Ga4ScY3 (Im-3m); PET-OMAD-S (machine-learned potential); G_VRH: 34.38 GPa; VRH-averaged elastic modulus E: 88.65 GPa; elastic stiffness coefficient c11: 91.58 GPa; elastic stiffness coefficient c12: 59.39 GPa; elastic stiffness coefficient c44: 56.81 GPa; νH: 0.289
HgPb2Se5Zn2 (R3m); DFT (r2SCAN); theoretical density: 6.406 g/cm³; nearest-neighbor distance averaged over all atoms: 2.635 Å; a: 4.169 Å; unit cell dimension c: 58.92 Å; ⟨dNN⟩ (Pb site, 4-fold coordination): 2.945 Å
pyrite-type N2Si, +1.2% uniaxial strain along [001]; DFT (PBEsol); me*: 0.63 mₑ
Ge3Sn2SeTe4 (Imm2), +3% biaxial strain in the (001) plane; DFT (r2SCAN); volume per atom: 30 Å³/atom